bare Ru(0001) substrate, ordered monolayer of the amine C6H7N (R-NH2 → RNH2*, R = phenyl)
functional: BEEF-vdW on rev-vdW-DF2 geometries
remark: not checked against measurements; a small difference, which magnifies errors; at one density or more, not every molecule is bonded to the surface
reaction energy per added molecule (on going from 3.97 to 4.54 per nm², negative if favourable): -0.3 eV

zinc-blende AlAs [F-43m], F on As's site
functional: r2SCAN
distance from the F atom to its nearest neighbour, Al (charge +2): 1.92 Å
displacement of the F atom from the lattice site (charge +2): 0.92 Å
distance from the F atom to its nearest neighbour, Al (charge 0): 1.88 Å
displacement of the F atom from the lattice site (charge 0): 1.27 Å

oxygen vacancy near the a-Al$_2$O$_3$/a-InGa$_3$Zn$_2$O$_8$ interface, d = 5.0 Å from interface 2 into a-InGa$_3$Zn$_2$O$_8$, first shell 2 Ga / 2 Zn
functional: HISS
remark: one site in one model; a metastable level in HSE06; the glass itself may hold the carrier; the same calculation in HSE06 missed its lab check
transition level above valence band of amorphous InGa3Zn2O8 (+1/0): 2.89 eV

gaseous FeOF2, name: difluorooxoiron
functional: r²SCAN-D4//ωB97X-D3(BJ)
remark: not checked against measurements; the double hybrid and the other functionals disagree
adiabatic electron affinity: 3.10 eV

elementary step SiH$_3$OC(CH$_3$)(CHC(CH$_3$)(O))(ads) → acac(ads) + SiH$_3$(ads) on the Mo(321) surface, acac: acetylacetonate
functional: rev-vdW-DF2
remark: this method missed its lab check; a lower, chelated state may have been missed; it probably has a faster way to split
activation barrier from the adsorbed reactant: 0.14 eV

Si2N2O [Cmc21], Ge on Si's site, charge -1, spin 1/2, about C1 symmetry, nucleus: N with 2 Si at 1.70 Å and 1 Ge at 1.93 Å, 1.93 Å from the atom with the most spin
functional: r²SCAN on HSE06 geometries
remark: this charge is never the stable one
quadrupole coupling eQVzz/h of ¹⁴N: -2.36 MHz
net spin on the atom (in its Voronoi cell): 0.020 electrons

CsCl-type NiAl(110) capped with a thin melt-quenched SiO$_2$ layer, layer with 39 atoms nm⁻², mean of 2 structures, cell cross-section 93 Å²
functional: PBEsol + Boltzmann transport
remark: the same calculation in r2SCAN missed its lab check on pure metals; a learned potential made the layer
diffuseness 1 - p of electron scattering (share of drift momentum lost, 0 if specular): 0.590
added resistivity times thickness per surface of a thick film (averaged over current directions): 8.13 μΩ cm nm
added resistivity times thickness per surface of a thick film (current along [001]): 6.39 μΩ cm nm
added resistivity times thickness per surface of a thick film (current along [1-10]): 9.87 μΩ cm nm

one Ru atom on free-standing pristine graphene, at 6% biaxial tension
functional: RPBE on r²SCAN+rVV10 geometries
remark: the same calculation in r2SCAN+rVV10 missed its lab check
binding energy (at its deepest site, against the free atom, positive if bound): 1.68 eV
energy relative to the free atom (at the transition state for passing through): 2.60 eV

otherwise H-covered Si(001)-2×1, with its top layer of Ge, reaction SiHCl* → Si* + HCl(g) (elimination from an adsorbed fragment; the group's Cl leaves with one of its own H atoms) bridging the two atoms of one dimer (Ge and Ge), 2.36 nm² cell
functional: HSE06-D3(BJ)//r²SCAN+rVV10
remark: not checked against measurements
activation barrier: 2.64 eV
reverse barrier (from the adsorbed products): 0.44 eV

Al,Sc-codoped polar orthorhombic (Pca2_1) HfO$_2$ with Al on 3.12% and Sc on 3.12% of the cation sites and compensating vacancies on 1.56% of the O sites, σ = 0, Hf$_{30}$AlScO$_{63}$ SQS (one configuration), homogeneous P reversal through P4_2/nmc
functional: r2SCAN
remark: the same calculation in r2SCAN+rVV10 missed its lab check; real films switch at far lower fields
intrinsic coercive field from the path's steepest slope (forward): 21.4 MV/cm
intrinsic coercive field from the path's steepest slope (backward): 12.0 MV/cm

OH-terminated α-Al$_2$O$_3$(0001) with a bridging-OH coverage of 15.3 per nm², reaction O-H* + O-SiH2(NEt2)* → (O)2SiH2* + HNEt2 (later ligand exchange; following O-H* + SiH2(NEt2)2 → O-SiH2(NEt2)* + HNEt2; the grafted Si is bonded to one O of the surface), in-plane supercell area 1.37 nm²
functional: HSE06-D3(BJ)//r²SCAN+rVV10
remark: r2SCAN+rVV10 missed its lab check on barriers; a higher saddle may lie on the way
activation barrier: 0.81 eV
reverse barrier (from the adsorbed products): 0.32 eV

the gas-phase dissociative ionization e⁻ + BaF → Ba + F⁺ + 2 e⁻
functional: PBE0-D3(BJ)//ωB97X-D3(BJ)
remark: not checked against measurements
thermochemical threshold energy at 0 K: 23.43 eV

t-phase HfO$_2$ (P42/nmc) with 6.25% Er (cation-site basis) and 1.56% compensating O vacancies (O-site basis), epitaxially strained to the (111) plane of the polar phase at +2% biaxial strain, in its own lowest-energy orientation, single Hf$_{30}$Er$_2$O$_{63}$ SQS
functional: r²SCAN+rVV10
remark: the tetragonal cell is distorted, and is tetragonal only on average
density: 10.311 g/cm³
effective polar phonon frequency: 255 cm-1

single B adatom supported on a MoS$_2$ monolayer sheet
functional: r²SCAN+rVV10
remark: this method missed its lab check on barriers; the adatom is metastable, as it's lower once it enters or rearranges the surface; it may sink or react before it hops
hopping diffusion barrier in the easiest direction: 0.437 eV

formation of NH$_2$* and HCl* from NH$_3$* and Cl* on the Si-terminated (011) facet of IrSi (unit cell with b < a < c)
functional: harmonic transition-state theory on RPBE//rev-vdW-DF2
log10 of the forward rate constant in s⁻¹ (200 °C, per site at unit coverages): 1.2
log10 of the forward rate constant in s⁻¹ (300 °C, per site at unit coverages): 3.5
log10 of the forward rate constant in s⁻¹ (400 °C, per site at unit coverages): 5.1
log10 of the backward rate constant in s⁻¹ (300 °C, per site at unit coverages): 12.7

perovskite CaTiO3 with 1 Y for Ti and 1 interstitial H in 8 formula units, lowest arrangement found, stress-free, space group P1, pseudocubic axes a ≤ b ≤ c, single domain at 0 K and fixed strain
functional: LDA
remark: the same calculation in r2SCAN+rVV10 missed its lab check; a very soft mode makes the permittivity uncertain along one axis; the cell is polar, so this may be a frozen ferroelectric's response; r2SCAN+rVV10 overestimates undoped CaTiO3's permittivity
mean static permittivity: 105
static permittivity along a: 78.7
static permittivity along b: 186
static permittivity along c: 49.3

Σ17 (410)[001] symmetric tilt grain boundary in CsCl-type RuAl
functional: PBEsol + Landauer transport
remark: the same calculation in r2SCAN missed its lab check on pure metals' clean boundaries; a lower structure may exist
specific resistance: 1.01 fΩ m²
mean electron reflection probability: 56.7 %
Landauer conductance per area: 0.5625 ×10¹⁵ S/m²

gaseous TaCl4(OAc)⁺, doublet, cation of: (acetato)tetrachlorotantalum
functional: ωB97X-D3(BJ)
Hirshfeld charge on the Ta atom: 0.71 e
least positive Hirshfeld charge on one Cl atom: 0.01 e
most positive Hirshfeld charge on one Cl atom: 0.10 e
Hirshfeld charge on the acetato ligand: 0.08 e
Hirshfeld spin population on the Ta atom: 0.00
lowest Hirshfeld spin population on one Cl atom: 0.00

hydroxylated α-cristobalite SiO$_2$(101) with 4.9 single silanols per nm², reaction O-WF5* + GeH4 → O-WHF4* + GeH3F (ligand swap with a co-reactant; following O-H* + WF6 → O-WF5* + HF; the grafted W is bonded to one O of the surface), in-plane supercell area 1.63 nm²
functional: ωB97M-V//r²SCAN+rVV10
remark: not checked against measurements
activation barrier (from the adsorbed state): 1.35 eV
transition-state energy (relative to the separated reactants): 1.06 eV
reverse barrier (from the adsorbed products): 0.71 eV
overall barrier (largest rise from any state to a later one, desorption included): 1.45 eV

loss of one H atom from adsorbed CH$_3$CCHCCH$_2$ to the Al/Rh-terminated RhAl(110) surface, leaving CH$_2$CCHCCH$_2$* and H*
functional: r²SCAN+rVV10//rev-vdW-DF2
remark: not checked against measurements
reaction energy (each species adsorbed separately): -0.08 eV

*CH$_3$CH → *CH$_2$CH + *H over W(110)
functional: r²SCAN+rVV10//rev-vdW-DF2
remark: the same calculation in rev-vdW-DF2 missed its lab check
activation barrier from the adsorbed reactant: 0.18 eV

amorphous In-Zn oxide (In:Zn = 5:1), O atom (bonded to 4 In at 2.17 to 2.31 Å) (the lower in coupling of 2 such), defect-free, quenched sample 2
functional: r2SCAN
remark: such values missed their lab check; a learned potential made the glass
quadrupole coupling C_Q of ¹⁷O: -2.48 MHz
field-gradient asymmetry η: 0.33

the aqueous cleavage of the Si-O bond of Si(OSiH3)3-OH (a cluster model of SiO2) by two HF, 3 further explicit waters, etchant at 1 mol/L, its parts already together, an alternative to the lowest path found, associative path
functional: PBE0-D3(BJ)/SMD//B3LYP-D4
remark: this method missed its lab check
Gibbs energy barrier at 25 °C (largest rise from the reactants or any minimum reached first): 73.8 kJ/mol

saddle point for the gas-phase B(CH$_3$)$_3$ + Si$_2$H$_6$ → BH(CH$_3$)$_2$ + CH$_3$SiH$_2$SiH$_3$ ligand-exchange reaction, singlet PES
functional: ωB97X-D3(BJ)
B-C distance (breaking bond): 1.79 Å
B-C Mayer bond order (breaking bond): 0.69
Si-H distance (breaking bond): 1.73 Å
Si-H Mayer bond order (breaking bond): 0.37
B-H distance (forming bond): 1.25 Å
B-H Mayer bond order (forming bond): 0.55